Calculated properties

Calculations on Hf(HPO4)2·H2O [P21/c] with r2SCAN+rVV10 shifted to the HSE06 gap yield a RI (long-wavelength limit) of 1.62, an optical dielectric constant of 2.62, a 589 nm refractive index of 1.63, a birefringence Δn at long wavelengths of 0.023, a birefringence value (Δn) at λ = 589 nm of 0.024 and an Abbe number of 69.

Calculations on ScNbRh2Bi2 [Pmn21] with r2SCAN shifted to the HSE06 gap yield a RI (long-wavelength limit) of 4.26, an optical dielectric constant of 18.2, a 589 nm refractive index of 5.97, a birefringence Δn at long wavelengths of 0.009, a birefringence value (Δn) at λ = 589 nm of 0.113 and an absorption threshold for vertical transitions at α = 1 μm⁻¹ of 1.52 eV.

Calculations on Na3TcO4 [P2/c, No. 13] with r2SCAN shifted to the HSE06 gap yield a RI (long-wavelength limit) of 2.21, an optical dielectric constant of 4.88, a 589 nm refractive index of 2.03, a birefringence Δn at long wavelengths of 0.329, a birefringence value (Δn) at λ = 589 nm of 0.585 and an absorption threshold for vertical transitions at α = 1 μm⁻¹ of 1.62 eV.

With r2SCAN shifted to the HSE06 gap, we obtain for Na3AsF6 [P21/c, No. 14] a RI (long-wavelength limit) of 1.55, an optical dielectric constant of 2.39, a 589 nm refractive index of 1.57, a birefringence Δn at long wavelengths of 0.006, a birefringence value (Δn) at λ = 589 nm of 0.006 and an Abbe number of 35.

Calculations on Sb2TeS2 [R3m] with r2SCAN shifted to the HSE06 gap with spin–orbit coupling yield a RI (long-wavelength limit) of 4.74, an optical dielectric constant of 22.5, a 589 nm refractive index of 5.47, a birefringence Δn at long wavelengths of 0.638, a birefringence value (Δn) at λ = 589 nm of 0.544 and an absorption threshold for vertical transitions at α = 1 μm⁻¹ of 0.75 eV.

With r2SCAN shifted to the HSE06 gap, we obtain for Rb2BO3 [P63/mmc] a RI (long-wavelength limit) of 1.70, an optical dielectric constant of 2.89, a 589 nm refractive index of 2.57, a birefringence Δn at long wavelengths of 0.318, a birefringence value (Δn) at λ = 589 nm of 1.503 and an absorption threshold for vertical transitions at α = 1 μm⁻¹ of 2.14 eV.

Calculations on Na2Pb2O3 [C2/m] with r2SCAN+rVV10 shifted to the HSE06 gap yield a RI (long-wavelength limit) of 2.23, an optical dielectric constant of 4.97, a 589 nm refractive index of 2.40, a birefringence Δn at long wavelengths of 0.146, a birefringence value (Δn) at λ = 589 nm of 0.184 and an absorption threshold for vertical transitions at α = 1 μm⁻¹ of 2.73 eV.

With r2SCAN+U shifted to the HSE06 gap, we obtain for Rb2Co2O3 [Pnma, No. 62] a RI (long-wavelength limit) of 1.79, an optical dielectric constant of 3.22, a 589 nm refractive index of 1.86, a birefringence Δn at long wavelengths of 0.062, a birefringence value (Δn) at λ = 589 nm of 0.080 and an Abbe number of 16.

With r2SCAN+rVV10 shifted to the HSE06 gap, we obtain for KNa2SmI6 [R3, No. 146] a RI (long-wavelength limit) of 1.89, an optical dielectric constant of 3.56, a 589 nm refractive index of 1.95, a birefringence Δn at long wavelengths of 0.004, a birefringence value (Δn) at λ = 589 nm of 0.005 and an Abbe number of 20.

Calculations on Rb2TcOCl5 [I4mm, No. 107] with r2SCAN+rVV10 shifted to the HSE06 gap yield a RI (long-wavelength limit) of 1.86, an optical dielectric constant of 3.46, a 589 nm refractive index of 1.93, a birefringence Δn at long wavelengths of 0.080, a birefringence value (Δn) at λ = 589 nm of 0.105 and an absorption threshold for vertical transitions at α = 1 μm⁻¹ of 2.50 eV.

Calculations on La2MgSnO6 [P21/c] with r2SCAN shifted to the HSE06 gap yield a RI (long-wavelength limit) of 1.99, an optical dielectric constant of 3.96, a 589 nm refractive index of 2.02, a birefringence Δn at long wavelengths of 0.028, a birefringence value (Δn) at λ = 589 nm of 0.030 and an Abbe number of 43.

With r2SCAN+rVV10 shifted to the HSE06 gap, we obtain for C30H28Co2N6O10 [P-1] a RI (long-wavelength limit) of 1.73, an optical dielectric constant of 2.98, a 589 nm refractive index of 1.76, a birefringence Δn at long wavelengths of 0.230, a birefringence value (Δn) at λ = 589 nm of 0.254 and an Abbe number of 30.